Simulation summary

Pb3ZrTi2O9 in Pm, no. 6 by GGA-PBE (remark: doubtful) => mean electron mass 0.96 electron masses
CaB2SnO6 in R-3, no. 148, pressurized to 12 GPa by rSCAN => mean electron mass 0.73 electron masses
GaIn6P7 in R3m, -2.4% biaxial strain in the (0001) plane, other dimensions held by GGA-PBEsol => mean electron mass 0.08 electron masses
titanium dioxide(B), -0.75% biaxial strain parallel to (100) by GGA-PBEsol => mean electron mass 2.03 electron masses [measured: unstrained TiO2 (anatase, I41/amd): electron mass 1 m_e (approximate)]
In2SeS in P-6m2, no. 187 by r2SCAN+rVV10 => mean electron mass 0.14 electron masses
β-magnesium chloride, +1.5% biaxial (0001) strain at constant perpendicular cell length by r²SCAN => mean electron mass 0.38 electron masses
In2AlN3 in C2/m, no. 12 by GGA-PBE => mean electron mass 0.13 electron masses
CaZn2P2 in P-3m1, no. 164, -1% biaxial strain parallel to (0001) by PBEsol+D3(BJ) => mean electron mass 0.33 electron masses
LiZnSb in P63mc, +2.4% uniaxial strain along [010] by AM05+U => mean electron mass 0.31 electron masses
GaAlP2 in P3m1, no. 156 by GGA-PBEsol => mean electron mass 0.36 electron masses
Ga4P2AsSb in Cm, no. 8 by mBJ => mean electron mass 0.12 electron masses
Si5GeN8 in Pm, no. 6, -1.6% biaxial strain parallel to (100) by GGA-PBEsol => mean electron mass 0.80 electron masses
PbZrO3 in I4/m by GGA-PBE => mean electron mass 0.43 electron masses
K3Sb in Fm-3m, at 2 GPa by GGA-PBE => mean electron mass 0.18 electron masses
Al3B5N8 in Cm, no. 8, ε_[100] = +2%, uniaxial by r²SCAN => mean electron mass 0.40 electron masses
GaAlBN3 in P3m1 by rSCAN => mean electron mass 0.35 electron masses
silver bifluoride (AgHF2) in R-3m, no. 166 by PBE+D4 => mean electron mass 0.57 electron masses
AlBNAs in P3m1, no. 156 by LDA => mean electron mass 0.27 electron masses
Sr2HfTiO6 in P4/mmm, no. 123, ε_[100] = +0.5%, uniaxial by GLLB-SC => mean electron mass 0.89 electron masses
GeZrO4 in P-4m2, no. 115 by GGA-PBEsol => mean electron mass 0.26 electron masses
LaScNb2O8 in I-4, no. 82, ε_[001] = +3%, uniaxial by GGA-PBEsol (remark: doubtful) => mean electron mass 3.20 electron masses
YInN2 in R-3m, no. 166 by revTPSS => mean electron mass 0.16 electron masses
Pb4Mg4S7Se in Cm, no. 8 by GGA-PBEsol => mean electron mass 0.61 electron masses
MgCdGe2O6 in Pmn2_1, no. 31, in the unit cell of MgCdSn2O6 by GGA-PBEsol => mean electron mass 0.19 electron masses